[HSE] fluorite-type PtSn2, point defect W_Pt, 1 in 8: D(E) averaged from about 0.4 eV below to about 0.4 eV above EF = 0.335 states/eV per atom
[r²SCAN] Ti2ZnAl in P4/mmm, No. 123, neutral point defect V_Al, 32-atom cell: D(E) averaged from about 0.4 eV below to about 0.4 eV above EF = 0.924 states/eV per atom
[MVS] ZrTi6N7 in I4/mmm, No. 139: D(E) averaged from about 0.4 eV below to about 0.4 eV above EF = 0.407 states/eV per atom
[rev-vdW-DF2] LaCoGeN in P4/nmm, No. 129, neutral point defect V_Co, 32-atom cell: D(E) averaged from about 0.4 eV below to about 0.4 eV above EF = 0.521 states/eV per atom